r²SCAN gives Gd2Os3Ir6B6 in P6/mmm a formation energy of -0.49 eV per atom.
r²SCAN predicts that Li4VO4F in P21 has a formation energy of -2.67 eV per atom.
HSEsol gives Rb2NaAs7 in R3 a formation energy of -0.33 eV per atom.
r²SCAN predicts that Sc2Mn3Fe in Cmcm has a formation energy of -0.07 eV per atom.